Simulation summary

In-Ga-Zn oxide (amorphous, 4:2:3 metal atomic ratio), In atom (bonded to 5 O at 2.04 to 2.18 Å), defect-free, quenched sample 1
functional: r2SCAN with semicore states
remark: such values missed their lab check, which had only other elements; a learned potential made the glass
¹¹⁵In quadrupolar coupling constant C_Q: 327 MHz

amorphous In-Ga mixed oxide with a molar In-to-Ga ratio of 1:5, O atom (bonded to 2 In and 2 Ga; 3.58 Å from the defect) at an O vacancy holding two H (charge +2; as one H on metal and a hydroxyl; the missing O was bonded to 1 In and 3 Ga; nearest metals Ga at 1.9 Å, Ga at 2.2 Å, Ga at 2.3 Å, In at 2.5 Å and Ga at 3.6 Å)
functional: LAK on r2SCAN geometries
remark: such values missed their lab check; a learned potential made the glass
C_Q(¹⁷O): -2.39 MHz

(100) crystal face of the δ form of ZnCl$_{2}$, reaction Zn* + Cl* + CH4(g) → Zn(CH3)* + HCl(g) at a top Zn atom (originally bonded to 4 Cl), 1.82 nm² cell
functional: r2SCAN+rVV10
remark: not checked against measurements; a state may be metastable
ΔE of ligand uptake: 2.19 eV

single Cu adatom on the W(110) surface whose outermost layer is one-quarter Co
functional: DFT (PBEsol)
remark: the added element's arrangement is assumed
nearest-neighbour distance to W at the saddle point for the most facile hop: 2.46 Å
transition-state height above the clean surface's topmost atom, for the lowest-barrier hop: 2.05 Å
QTAIM (Bader) charge at the saddle point of the lowest-barrier hop: -0.19 e
magnitude of the adatom's Hirshfeld spin moment at the transition state of the lowest-barrier hop: 0.00 Bohr magnetons

C–H activation step C5H6(a) → C5H5(a) + H(a) on molybdenum (321)
functional: optB88-vdW//rev-vdW-DF2
remark: the same calculation in rev-vdW-DF2 missed its lab check
forward activation barrier from the adsorbed reactant: 0.35 eV
E$_{a}$,app (from the gas-phase reactant): -2.13 eV

amorphous InGaZnO$_{4}$ generated with a cooling rate of 270 K/ps, O atom (bonded to 1 In, 2 Ga and 1 Zn; 3.73 Å from the defect) at interstitial H (charge -1; as H on metal; nearest metals In at 1.8 Å, In at 2.8 Å, Zn at 3.1 Å, Ga at 3.1 Å and Zn at 3.3 Å)
functional: r2SCAN meta-GGA
remark: not checked against measurements; a learned potential made the glass; usually not the lowest form at this charge; without the cell's charged background, about 0.2 eV higher per unit of positive charge; with the core hole its sign may differ
initial-state ΔBE(O 1s) vs. the O mean in the defect-free film: 0.02 eV
defect-induced initial-state shift in the O 1s binding energy of the same atom: 0.10 eV

alpha-Al2O3 (space group R-3c), vacancy of O next to interstitial H, in its lowest form at each charge
functional: DD-r2SCAN
remark: not checked against measurements
minimum principal component of the elastic dipole tensor, charge state -3, Fermi level at the valence band maximum (positive for expansion): 6.8 eV
middle principal elastic dipole moment at charge -3, Fermi level at VBM (sign convention: positive expands the crystal): 22.9 eV
largest principal value of the elastic dipole tensor in charge state -3 with the Fermi level at the VBM (positive for lattice expansion): 52.5 eV

HF attack on a Si(OH)$_{3}$-OSiH$_{3}$ cluster representing SiO$_{2}$ with Si–O bond rupture in aqueous medium, 2 further explicit waters, etchant at 1 mol/L, associative path
functional: ωB97M-V/C-PCM//B3LYP-D4
remark: this method missed its lab check; in ωB97M-V/SMD it lies below a neighboring minimum, so is no barrier from that side
ΔG(separated reactants → TS2) at 25 °C (H transfer): 51.3 kJ/mol
TS3 free energy vs. free reactants (Si-O bond rupture, 25 °C): 42.9 kJ/mol

beta-Si$_{3}$N$_{4}$ (space group P6$_{3}$/m, #176), Os$_{\mathrm{Si}}$ defect, net spin 1 μB at charge +1 and 0 μB at charge 0
functional: HISS
remark: such values missed their lab check
Franck–Condon shift d$_{FC}$ in charge state +1, from the geometry of charge state 0: 0.71 eV
HR factor, q = +1, starting at the q = 0 geometry: 15
effective mode energy in charge state +1, one-dimensional +1/0 configuration coordinate: 37 meV
Franck–Condon shift d$_{FC}$ in charge state 0, from the geometry of charge state +1: 0.74 eV
HR factor, q = 0, starting at the q = +1 geometry: 15
effective mode energy in charge state 0, one-dimensional +1/0 configuration coordinate: 39 meV

wurtzite-phase AlN in which 4.17% vacancies on the cation sublattice are compensated by 4.17% vacancies on the nitrogen sublattice, stress-free, Al46N46 cell
functional: HSE06 hybrid DFT
remark: this method missed its lab check
computed energy band gap (counting any defect levels): 2.9 eV

gas-phase reaction SnMe3(OtBu) → SnMe3(OH) + Me2C=CH2
functional: PBE0-D3(BJ)
remark: not checked against measurements
enthalpy of reaction at 298 K: 64.2 kJ/mol
reaction entropy at 298 K and 1 bar: 192 J/(mol K)

gaseous SeCl(NMe2), name: chloro(dimethylamido)selenium
functional: ωB97X-D3(BJ)
Se–Cl interatomic distance: 2.205 Å
Se–N interatomic distance: 1.779 Å
angle subtended at Se by Cl and N: 103 deg

SiH$_{2}$I$_{2}$* → SiH$_{2}$I* + I* on the Si-terminated NiSi$_{2}$(111) surface
functional: r2SCAN+rVV10//rev-vdW-DF2
remark: the same calculation in rev-vdW-DF2 missed its lab check
forward activation barrier from the adsorbed reactant: 0.31 eV
E$_{a}$,app (from the gas-phase reactant): -0.24 eV

interstitial N at the coincidence interface of Si-terminated CoSi2(111) with N-terminated WC-type TaN(0001), one solute atom per 0.86 nm², matched at 7:12 surface cells, rotated by 10.9°, TaN strained by -2.2% and -2.2%
functional: DFT (PBEsol)
remark: not checked against measurements; an idealized interface, with no sites tried inside the TaN; a lower structure may exist; the clean interface may be only metastable
segregation energy at the most stable site, relative to an interstitial site in bulk CoSi$_{2}$ (negative = favourable): -2.06 eV

electron-induced dipolar dissociation of gaseous SiF$_{2}$BrI into Br⁻ and SiF$_{2}$I⁺
functional: ωB97M-V//ωB97X-D3(BJ)
remark: not checked against measurements
thermochemical reaction threshold ΔE(0 K): 8.82 eV

In-Ga-Zn oxide (amorphous, 1:2:1 metal atomic ratio), O atom (bonded to 1 Ga and 2 Zn; 3.52 Å from the defect) at an O vacancy (charge +2; the missing O was bonded to 1 Ga and 3 Zn; nearest metals Zn at 2.2 Å, Zn at 2.4 Å, Ga at 2.7 Å, Zn at 2.9 Å and In at 3.5 Å)
functional: LAK on r2SCAN geometries
remark: such values missed their lab check; a learned potential made the glass
C_Q(¹⁷O): 4.35 MHz